First-principles data

When a neutral W vacancy in hP12-WB2 (space group P63/mmc) (48-atom cell, B-rich) is calculated with DFT-r2SCAN, the ΔEf is 0.95 eV. We ran DFT-PBEsol on a neutral O vacancy (site 6 of 6) in Ga3AlO6 (space group Cm) (30-atom cell, from the pure elements) and found that its ΔEf is 5.56 eV. When neutral O in an interstitial position in Hf8N5 (space group P-4m2, tetragonal) (in the hafnium-rich limit, using a cell of 26 atoms) is calculated with MACE-MPA-0 (machine-learned potential), the ΔEf is -4.95 eV. We ran optB88-vdW on a neutral vacancy on the Cu sublattice in Al7Cu (space group C2/m, monoclinic) (in the aluminum-rich limit, using a cell of 32 atoms) (remark: doubtful: it includes the strain energy of another functional's geometry) and found that its ΔEf is 0.39 eV. We ran DFT-PBEsol on a neutral Cu vacancy in PdAgCu2 (space group P4/mmm) (32-atom cell, from the pure elements) and found that its ΔEf is 1.09 eV. When a neutral Zr vacancy in ZrTi3Si4 (space group Cmc21) (32-atom cell, from the pure elements) is calculated with DFT-r2SCAN, the ΔEf is 3.59 eV. We ran DFT-PBE on a neutral Li vacancy in layered LiCoO2 (space group R-3m) (28-atom cell, from the pure elements) and found that its ΔEf is 2.79 eV. We ran DFT (LDA) on a neutral vacancy on the Zn sublattice (site 3 of 3) in ordered Mg0.25Zn0.75O (space group Cm, monoclinic) ((11-20) biaxial strain ε = -2.4%, 32-atom cell, relative to the pure elements) (remark: doubtful: it includes the strain energy of another functional's geometry) and found that its ΔEf is 6.45 eV. When a neutral vacancy on the Te sublattice (next to 3 Sc) in Ge2Sc2Te5 (space group P-3m1, trigonal) (36-atom cell, μi = μi(pure element)) is calculated with rev-vdW-DF2, the ΔEf is 3.39 eV. When a neutral Pb vacancy in CsPbBr3 (space group I4/mcm) (30-atom cell, from the pure elements) is calculated with DFT-PBEsol (remark: doubtful: it includes the strain energy of another functional's geometry), the ΔEf is 2.78 eV. We ran DFT-PBEsol on a neutral O vacancy (site 6 of 6) in HfZr3O8 (space group Pmm2) (24-atom cell, from the pure elements) and found that its ΔEf is 6.00 eV. When a neutral vacancy on the Sn sublattice in O3SnZn (space group R32, rhombohedral) (40-atom cell, μi = μi(pure element)) is calculated with PW91 (remark: doubtful: it includes the strain energy of another functional's geometry), the ΔEf is 9.21 eV.